First-principles data

Crystal  Space group  System  Theory  Exfoliation energy in HSE06+TS [meV/Å²]
orthorhombic silicon monoselenide (SiSe)  Cmc2_1, No. 36  scheme: MBD, parts: layers  HSE06+TS (on r²SCAN+rVV10's structures)  15.9
beta-indium(II) selenide  -  scheme: MBD-FI, parts: layers  HSE06+TS (on r²SCAN+rVV10's structures)  18.1
rhombohedral manganese bismuth telluride (Bi2MnTe4)  R-3m, No. 166  scheme: MBD-FI, parts: layers  HSE06+TS (on r²SCAN+rVV10's structures)  17.4